With optB88-vdW//r²SCAN+rVV10, we obtain for the reaction MoO2Cl2 → MoO2Cl2* (between the inhibitors) at a full inhibitor layer of ethanol (bound by EtOH → C2H5O* + ½ H2; 5.9 per nm²) on bare Mo(110) (1.54 nm² cell) (remark: not checked against measurements; the inhibitors move aside, over an unknown barrier; the top may be a constrained point on the way into the layer) a transition-state energy relative to the separated reactants of -0.87 eV.
With ωB97M-V//r²SCAN+rVV10, we obtain for the reaction BCl3 → BCl2* + Cl* on amorphous HfO2 with 6.7 OH/nm² (1.19 nm² supercell) (remark: r2SCAN+rVV10 missed its lab check on barriers; one patch of a glass that a learned potential made; other bonds change too) a transition-state energy relative to the separated reactants of -2.12 eV.
With optB88-vdW//r²SCAN+rVV10, we obtain for the reaction WF6 → WF5* + F* on amorphous Al2O3 with 7.2 OH/nm² (1.11 nm² supercell) (remark: r2SCAN+rVV10 missed its lab check on barriers; a higher saddle may lie on the way; one patch of a glass that a learned potential made; other bonds change too; the saddle may be that of another motion; the slab has a lower form) a transition-state energy relative to the separated reactants of -1.30 eV.
Calculations on the reaction O-H* + MoO2Cl2 → O-MoO2Cl* + HCl at a full inhibitor layer of acetic acid (bound by AcOH + OH* → C2H3O2* + H2O; 3.9 per nm²), less one molecule per cell, on amorphous Ta2O5 with 4.7 OH per nm² (1.27 nm² cell) with optB88-vdW//r²SCAN+rVV10 (remark: not checked against measurements; from a constrained structure, not a true saddle; one patch of a glass that a learned potential made; the slab has a lower form) yield a transition-state energy relative to the separated reactants of -0.43 eV, a barrier height measured from the adsorbed state of 1.32 eV and an inhibitor-induced shift in transition-state energy (inhibited minus uninhibited surface, each at its best site) of 0.82 eV.
Calculations on the reaction HfCp(NMe2)3 → Hf(C5H5)(NMe2)2* + NMe2* (HfCp(NMe2)3 = (cyclopentadienyl)tris(dimethylamido)hafnium) at a full inhibitor layer of butyl(dimethylamino)dimethylsilane (bound by SiMe2(nBu)(NMe2) → SiC8H20N* + ½ H2; 1.3 per nm²) on clean (111) facet of Cu (1.48 nm² supercell) with r²SCAN+rVV10 (remark: not checked against measurements; the inhibitors move aside, over an unknown barrier) yield a transition-state energy relative to the separated reactants of 0.62 eV, a barrier height measured from the adsorbed state of 1.56 eV, an inhibitor-induced shift in transition-state energy (inhibited minus uninhibited surface, each at its best site) of 1.39 eV and an energy of the adsorbed products relative to the separated reactants of 0.43 eV.
With r²SCAN+rVV10, we obtain for the reaction Ru(tmm)(CO)3 → Ru(tmm)(CO)2* + CO (Ru(tmm)(CO)3 = tricarbonyl(trimethylenemethane)ruthenium) at a full inhibitor layer of trimethoxy(phenyl)silane (bound by SiPh(OMe)3 + H* → SiC8H11O2* + CH4O; 2.1 per nm²), less one molecule per cell, on amorphous SiO2 with 4.1 OH/nm² (1.45 nm² supercell) (remark: not checked against measurements; an unconfirmed saddle; one patch of a glass that a learned potential made; the reference layer relaxed to a lower form; the slab has a lower form) a transition-state energy relative to the separated reactants of 1.05 eV, a barrier height measured from the adsorbed state of 1.83 eV and an inhibitor-induced shift in transition-state energy (inhibited minus uninhibited surface, each at its best site) of 0.02 eV.
With r²SCAN+rVV10, we obtain for the reaction HfCp(NMe2)3 → Hf(C5H5)(NMe2)2* + NMe2* (HfCp(NMe2)3 = (cyclopentadienyl)tris(dimethylamido)hafnium) at a full inhibitor layer of trimethoxy(propyl)silane (bound by Si(nPr)(OMe)3 → SiC6H15O3* + ½ H2; 1.9 per nm²) on bare Ru(0001) (1.57 nm² cell) (remark: not checked against measurements; the inhibitors move aside, over an unknown barrier) a transition-state energy relative to the separated reactants of 2.03 eV, a barrier height measured from the adsorbed state of 2.82 eV and an inhibitor-induced shift in transition-state energy (inhibited minus uninhibited surface, each at its best site) of 4.52 eV.
Calculations on the reaction Ru(chd)(CO)3 → Ru(chd)(CO)2* + CO* (Ru(chd)(CO)3 = tricarbonyl(1,3-cyclohexadiene)ruthenium) at a full inhibitor layer of acetic acid (bound by AcOH → C2H3O2* + ½ H2; 5.6 per nm²), less one molecule per cell, on clean (100) surface of TiN (1.78 nm² supercell) with rev-vdW-DF2//r²SCAN+rVV10 (remark: not checked against measurements; from a constrained structure, not a true saddle) yield a transition-state energy relative to the separated reactants of 0.53 eV, a barrier height measured from the adsorbed state of 1.55 eV and an inhibitor-induced shift in transition-state energy (inhibited minus uninhibited surface, each at its best site) of 1.00 eV.
With optB88-vdW//r²SCAN+rVV10, we obtain for the reaction [C4H11O3Si]* + Ru(tmm)(CO)3 → [C4H11O3Si]Ru(tmm)(CO)2* + CO (Ru(tmm)(CO)3 = tricarbonyl(trimethylenemethane)ruthenium) at a full inhibitor layer of butyltrihydroxysilane (bound by Si(nBu)(OH)3 + NH2* → SiC4H11O3* + NH3; 3.4 per nm²) on amorphous Si3N4 surface with 4.3 NH2 nm⁻² and 4.3 NH nm⁻² (1.16 nm² supercell) (remark: not checked against measurements; its edge-sharing tetrahedra may be unusually reactive; one patch of a glass that a learned potential made; the slab has a lower form) a transition-state energy relative to the separated reactants of 1.24 eV, a barrier height measured from the adsorbed state of 1.97 eV, an energy of the adsorbed products relative to the separated reactants of 0.99 eV and an E(separated products) − E(separated reactants) of 1.15 eV.
With r²SCAN on r²SCAN+rVV10 geometries, we obtain for the reaction Si-N + HF → Si-F + H-N of one molecule with one Si-N bond in glassy Hf2Si2O5N2 (one typical 1.7 Å Si–N bond, bonded neighbours: 2 O and 2 N for the target Si, 3 Si for the outgoing N, whose back-bonds lie at 122° and 123° to the bond) (remark: barely checked against measurements; a learned potential made the glass; probably about 0.2 eV too low, to judge by coupled cluster on molecules; the search is unsure in glasses with a metal; the attacked bond doesn't fully break; a higher saddle may lie on the way) an ETS (vs. free gas + empty glass) of 1.07 eV.
With r²SCAN+rVV10, we obtain for the reaction [C2H3O2]* + HfCp2Me2 → Me* + [C2H3O2]Hf(C5H5)2Me* (HfCp2Me2 = bis(cyclopentadienyl)dimethylhafnium) at a full inhibitor layer of acetic acid (bound by AcOH → C2H3O2* + ½ H2; 7.4 per nm²), less one molecule per cell, on clean (110) facet of W (1.48 nm² supercell) (remark: not checked against measurements; from a constrained structure, not a true saddle) a transition-state energy relative to the separated reactants of 3.33 eV and a barrier height measured from the adsorbed state of 3.82 eV.
Calculations on the reaction Si-F + NH3 → Si-NH2 + HF of one molecule with one Si-F bond in fluorosilicate glass (SiOF) with 7 atomic percent fluorine (model composition Si36F8O68) (minimum from a search over such bonds) with r²SCAN on r²SCAN+rVV10 geometries (remark: barely checked against measurements; the glass is a bond-switching model; probably about 0.2 eV too low, to judge by coupled cluster on molecules) yield an ETS (vs. free gas + empty glass) of 0.69 eV.